{"compound": "α-cristobalite SiO2(101) surface with 4.9 single silanol groups/nm²", "system": "reaction O-Zr(C5H5)(NMe2)2* + H → O-Zr(C5H5)(NMe2)(NMeCH2)* + H2 (hydrogen abstraction by a radical; following O-H* + ZrCp(NMe2)3 → O-Zr(C5H5)(NMe2)2* + HNMe2; the grafted Zr is bonded to one O of the surface), 1.63 nm² cell", "method": "r2SCAN+rVV10", "remark": "not checked against measurements", "reaction energy from separated reactants to separated products [eV]": -0.74, "E(adsorbed products before desorption) − E(separated reactants) [eV]": -0.78, "volatile by-product desorption energy [eV]": 0.05}